Simulation summary

1. ordered Hf$_{0.25}$Zr$_{0.25}$Ti$_{0.5}$O$_2$ [Imm2]: PBEsol formation enthalpy -3.32 eV/atom
2. rocksalt AgCl(001) surface [Fm$\bar{3}$m], 22.2 Å thin film: r²SCAN electron affinity 4.16 eV; vs measured: AgCl (Fm-3m): electron affinity = 3 eV
3. Ga6P5N [Cm]: PBEsol crystal density 4.395 g cm⁻³, average nearest-neighbor distance 2.119 Å, lattice constant a 6.424 Å, cell length b 11.18 Å, c lattice constant 6.521 Å, ∠(a, c) of the conventional cell 108.7 degrees
4. CoAl [P4/mmm], neutral Co vacancy, under -0.5% of biaxial strain in the (001) plane, 32-atom cell: PBE (remark: doubtful: the average over energy may be far from the value at the Fermi level itself, and can even change the other way) density of states N(E) averaged over approximately E$_F$ ± 0.4 eV 0.455 states/eV per atom
5. Y$_4$BiSb$_3$ [Pm$\bar{3}$m]: AM05 (remark: doubtful: it includes the strain energy of another functional's geometry) enthalpy of mixing ΔH$_{mix}$ from the Fm$\bar{3}$m end members YBi and YSb 3.666 meV per atom
6. ZrPtS2Se2 [Pm]: PBE+D3(BJ) VRH shear modulus G 25.25 GPa, polycrystalline Young's modulus (Hill) 63.32 GPa, isotropic Poisson ratio (VRH) 0.254
7. trigonal Se, neutral vacancy, biaxially strained by +3% in the (0001) plane, cell of 27 atoms: rVV10 computed largest spacing between adjacent energy levels near the Fermi level 0.365 eV, computed highest occupied to lowest unoccupied eigenvalue gap 0.118 eV; vs measured: undoped Se (P3121): band gap = 1.8 eV (0 K)
8. Mn$_2$Fe$_3$, (001) slab, approximately 13 Å thick, {310} in cubic notation, with titanium replacing the outermost manganese: PBEsol (remark: doubtful) average nearest-neighbor distance 2.394 Å, thickness between the outermost atoms 12.39 Å, nearest-neighbour distance from a substitution site to the rest of the slab 2.423 Å
9. SiGe [Cm], neutral Si-on-Ge antisite (site 1 of 6), 36-atom cell: HSE06@PBE computed largest spacing between adjacent energy levels near the Fermi level 0.714 eV, computed highest occupied to lowest unoccupied eigenvalue gap 0.714 eV; vs measured: Si0.5Ge0.5 (alloy, amorphous): optical gap = 1.45 eV (film, hydrogenated a-Si,Ge:H, about 50 at.% Ge, glow discharge, Tauc plot)
10. BiAuO$_3$ [Ama2]: SevenNet-l3i5 (machine-learned potential) atomic volume 15.5 A^3/atom
11. Au$_3$AgCu$_2$Sn$_2$ [Pm]: TPSS atomic volume 17.4 A^3/atom
12. Nb2CN [P3m1], (11-20) surface, 8.1 Å film: r²SCAN vacuum work function 3.80 eV
13. Cu$_2$ScGaO$_4$ [P$\bar{3}$m1]: revPBE computed largest spacing between adjacent energy levels near the Fermi level 1.120 eV, computed highest occupied to lowest unoccupied eigenvalue gap 1.120 eV
14. CuPt-ordered Ga$_{0.5}$Al$_{0.5}$As(11$\bar{2}$0) surface, 6.1 Å thin film: HSE06@PBE electron affinity 4.65 eV
15. B20 CoGe [P2$_1$3]: AM05 computed highest occupied to lowest unoccupied eigenvalue gap 0.000 eV
16. InGa$_2$P$_3$ [I$\bar{4}$m2]: HSE06@PBE computed largest spacing between adjacent energy levels near the Fermi level 2.003 eV, computed highest occupied to lowest unoccupied eigenvalue gap 2.003 eV
17. ordered Mg$_{0.5}$Zn$_{0.5}$Se [R$\bar{3}$m], neutral Se self-interstitial, simulation box of 28 atoms: PBE computed largest spacing between adjacent energy levels near the Fermi level 1.224 eV, computed highest occupied to lowest unoccupied eigenvalue gap 1.224 eV
18. rutile IrO$_2$, Fe on the Ir site, 1 of 8 replaced: PBE (remark: doubtful) density of states N(E) averaged over approximately E$_F$ ± 0.4 eV 0.507 states/eV per atom, net spin magnetic moment per cell 1.133 μB, largest local magnetic moment (spin contribution) 1.071 μB
19. NbRuAl$_2$(100) surface [I$\bar{4}$m2], 5.9 Å thin film: PBE (remark: doubtful: it includes the strain energy of another functional's geometry) surface formation energy 1.91 J m-2
20. ordered Al$_{0.5}$Ga$_{0.5}$P$_{0.25}$As$_{0.75}$ [Amm2]: PBEsol lattice constant a 3.973 Å, cell length b 7.945 Å, c lattice constant 11.23 Å, crystal density 4.209 g cm⁻³, average nearest-neighbor distance 2.412 Å, mean Ga–neighbor distance (4 nearest neighbors) 2.432 Å
21. WTiSi$_2$(010) surface [P$\bar{6}$m2], 7.4 Å thin film: r²SCAN density of states N(E) averaged over approximately E$_F$ ± 0.2 eV 0.756 states/eV per atom
22. Li$_3$Ag$_3$Sn$_2$ [Pmm2]: WC density of states N(E) averaged over approximately E$_F$ ± 0.4 eV 0.298 states/eV per atom
23. wurtzite InSb(11$\bar{2}$0) surface [P6$_3$mc], 9.4 Å thin film: PBEsol ionisation energy 4.71 eV; vs measured: InSb (F-43m): ionisation energy = 4.77 eV (photothreshold)
24. ordered In$_{0.6}$Al$_{0.4}$P$_{0.2}$As$_{0.8}$ [Cm]: PBE formation enthalpy -0.34 eV/atom